First-principles data

titanium trialuminide (space group I4/mmm, No. 139), diffusion of interstitial I, I sits on an Al site and kicks that Al out at equilibrium, highest saddle for migration in the (001) plane, coordination 5 Al, 3 Ti, off-site Al host atoms by r2SCAN meta-GGA → minimum I-Al distance 2.51 angstrom, minimum I-Ti distance 2.73 angstrom, off-centre distance of iodine from the closest ideal aluminum site (vacated) 1.56 angstrom